DFT results

glassy InGaZnO4, O atom (bonded to 1 Ga and 3 Zn; 3.83 Å from the defect) at interstitial H (charge -1; as a hydroxyl; nearest metals Ga at 2.5 Å, Ga at 2.5 Å, Ga at 2.8 Å, Ga at 2.9 Å and In at 3.0 Å); r2SCAN (remark: such values missed their lab check; a learned potential made the glass; metals trap two of the electrons, and in HSE06 such forms are almost never as stable as charge +1; includes a lasting rearrangement of the glass; the sign means little, as η is near 1); ¹⁷O quadrupole coupling C_Q (eQV_zz/h) -2.79 MHz; asymmetry η_Q of the quadrupole coupling tensor 0.93
amorphous In-Ga-Zn oxide (In:Ga:Zn = 2:1:1), O atom (bonded to 1 In, 1 Ga and 2 Zn; 3.15 Å from the defect) at an O vacancy holding one H (charge -1; as H on metal; the missing O was bonded to 1 In, 1 Ga and 1 Zn; nearest metals Zn at 1.9 Å, In at 2.2 Å, Ga at 2.4 Å, Ga at 3.0 Å and Ga at 3.4 Å); HSE06 on r2SCAN geometries (remark: such values missed their lab check; a learned potential made the glass; metals trap two of the electrons, and in HSE06 such forms are almost never as stable as charge +1; includes a lasting rearrangement of the glass); ¹⁷O quadrupole coupling C_Q (eQV_zz/h) -2.59 MHz